HSE06 on r2SCAN geometries predicts that an In atom (bonded to 5 O; 3.37 Å from the defect) at an O vacancy (charge +2; the missing O was bonded to 1 In, 1 Ga and 1 Zn; nearest metals Ga at 2.2 Å, In at 2.3 Å, Zn at 2.3 Å, Zn at 2.7 Å and Zn at 3.2 Å) in amorphous InGaZnO4 (cooled at 3 K/ps) (remark: such values missed their lab check, which had only other elements; a learned potential made the glass) has a C_Q (e²qQ/h) of ¹¹⁵In of -200 MHz.